Calculated properties

Calculations on the reaction Co(iPr-amd)2* → Co(CH3CH(CH3)NC(CH2)NCH(CH3)CH3)(iPr-amd)* + H* on Si-terminated CoSi2(111) precovered with 5.4 Cl per nm² (1.49 nm² cell, iPr-amd: N,N'-diisopropylacetamidinate) with rev-vdW-DF2 (remark: this method missed its lab check on clean surfaces' barriers) yield a transition-state energy relative to the gas-phase reactant of -0.73 eV.

Calculations on *CH3OH → *CH2OH + *H on Rh(111) predosed with chlorine to 6.0 atoms nm⁻² (cell cross-section 1.01 nm^2) with optB88-vdW//rev-vdW-DF2 (remark: the same calculation in rev-vdW-DF2 missed its lab check on clean surfaces' barriers; any barrier to entering the layer is left out) yield a transition-state energy relative to the gas-phase reactant of 0.06 eV.